crystal; symmetry; case; method; remark; result
GaN; -; S_N–V_Ga center, in its lowest form at each charge; r2SCAN; not checked against measurements; "algebraically smallest eigenvalue of P_ij, the elastic dipole tensor, in the 0 charge state (positive if the crystal expands) 7.6 eV; median of the three elastic dipole tensor eigenvalues for the defect with charge 0 (positive when the crystal tends to expand) 11.6 eV; largest eigenvalue of the defect force-dipole tensor at charge 0 (positive when the defect expands the lattice) 13.7 eV"
4H-SiC; -; C_i–C_i center, in its lowest form at each charge; DD-r2SCAN; not checked against measurements; "lowest principal elastic dipole moment at charge +1 and E_F = E_v (positive sign: defect expands the lattice) 8.6 eV; middle eigenvalue of the elastic dipole tensor, charge state +1, E_F at the valence band maximum (positive for lattice expansion) 19.3 eV; highest principal component of the elastic dipole tensor, P_max (charge state +1, Fermi level at the valence band maximum, positive for expansion of the host) 61.4 eV"
theta-Al2O3; -; Hf_Al–Si_Al center, in its lowest form at each charge; r2SCAN; not checked against measurements; "lowest principal elastic dipole moment at charge -2 and E_F = E_v (positive sign: defect expands the lattice) 14.3 eV; middle eigenvalue of the elastic dipole tensor, charge state -2, E_F at the valence band maximum (positive for lattice expansion) 16.8 eV; highest principal component of the elastic dipole tensor, P_max (charge state -2, Fermi level at the valence band maximum, positive for expansion of the host) 32.2 eV"
ferroelectric orthorhombic HfO2; -; Sr_Hf–Ta_Hf center, in its lowest form at each charge; r2SCAN; not checked against measurements; "lowest principal elastic dipole moment at charge -1 and E_F = E_v (positive sign: defect expands the lattice) 12.0 eV; middle eigenvalue of the elastic dipole tensor, charge state -1, E_F at the valence band maximum (positive for lattice expansion) 13.6 eV; highest principal component of the elastic dipole tensor, P_max (charge state -1, Fermi level at the valence band maximum, positive for expansion of the host) 21.4 eV"
bixbyite In2O3; Ia-3; Mg on In's site next to Zn on In's site, in its lowest form at each charge; r2SCAN; "the pair may not be bound; not checked against measurements"; "lowest principal elastic dipole moment at charge -2 and E_F = E_v (positive sign: defect expands the lattice) -8.0 eV; middle eigenvalue of the elastic dipole tensor, charge state -2, E_F at the valence band maximum (positive for lattice expansion) -7.1 eV; highest principal component of the elastic dipole tensor, P_max (charge state -2, Fermi level at the valence band maximum, positive for expansion of the host) -7.0 eV"
α-quartz SiO2; P3_221, no. 154; Ga_Si–Sn_Si center, in its lowest form at each charge; HSE06; "the pair may not be bound; not checked against measurements"; "lowest principal elastic dipole moment at charge -1 and E_F = E_v (positive sign: defect expands the lattice) 0.4 eV; middle eigenvalue of the elastic dipole tensor, charge state -1, E_F at the valence band maximum (positive for lattice expansion) 3.7 eV; highest principal component of the elastic dipole tensor, P_max (charge state -1, Fermi level at the valence band maximum, positive for expansion of the host) 8.9 eV"
zinc-blende GaAs; F-43m; interstitial Pt, in its lowest form at each charge; DD-r2SCAN; -; "algebraically smallest eigenvalue of P_ij, the elastic dipole tensor, in the 0 charge state (positive if the crystal expands) 7.9 eV; median of the three elastic dipole tensor eigenvalues for the defect with charge 0 (positive when the crystal tends to expand) 7.9 eV; largest eigenvalue of the defect force-dipole tensor at charge 0 (positive when the defect expands the lattice) 8.2 eV"
Si; -; Se_Si–Te_Si center, in its lowest form at each charge; HSE06; -; "algebraically smallest eigenvalue of P_ij, the elastic dipole tensor, in the 0 charge state (positive if the crystal expands) 8.5 eV; median of the three elastic dipole tensor eigenvalues for the defect with charge 0 (positive when the crystal tends to expand) 8.5 eV; largest eigenvalue of the defect force-dipole tensor at charge 0 (positive when the defect expands the lattice) 10.9 eV"
beta-Ga2O3; C2/m, no. 12; N_O–Ga_i center, in its lowest form at each charge; DD-r2SCAN; not checked against measurements; "lowest principal elastic dipole moment at charge +2 and E_F = E_v (positive sign: defect expands the lattice) 13.0 eV; middle eigenvalue of the elastic dipole tensor, charge state +2, E_F at the valence band maximum (positive for lattice expansion) 21.2 eV; highest principal component of the elastic dipole tensor, P_max (charge state +2, Fermi level at the valence band maximum, positive for expansion of the host) 25.0 eV"
AlN; -; Si_Al–Zn_Al center, in its lowest form at each charge; HSE06; not checked against measurements; "lowest principal elastic dipole moment at charge +1 and E_F = E_v (positive sign: defect expands the lattice) -1.6 eV; middle eigenvalue of the elastic dipole tensor, charge state +1, E_F at the valence band maximum (positive for lattice expansion) -0.8 eV; highest principal component of the elastic dipole tensor, P_max (charge state +1, Fermi level at the valence band maximum, positive for expansion of the host) 3.8 eV"
monoclinic ZrO2; P21/c; Nb on Zr's site next to Y on Zr's site, in its lowest form at each charge; r2SCAN; "the supercell may bias an open shell's anisotropy; not checked against measurements"; "lowest principal elastic dipole moment at charge -1 and E_F = E_v (positive sign: defect expands the lattice) 2.6 eV; middle eigenvalue of the elastic dipole tensor, charge state -1, E_F at the valence band maximum (positive for lattice expansion) 4.6 eV; highest principal component of the elastic dipole tensor, P_max (charge state -1, Fermi level at the valence band maximum, positive for expansion of the host) 8.2 eV"
GaP; -; Mg_Ga–N_P center, in its lowest form at each charge; r2SCAN; not checked against measurements; "lowest principal elastic dipole moment at charge -1 and E_F = E_v (positive sign: defect expands the lattice) -9.6 eV; middle eigenvalue of the elastic dipole tensor, charge state -1, E_F at the valence band maximum (positive for lattice expansion) -9.6 eV; highest principal component of the elastic dipole tensor, P_max (charge state -1, Fermi level at the valence band maximum, positive for expansion of the host) -6.9 eV"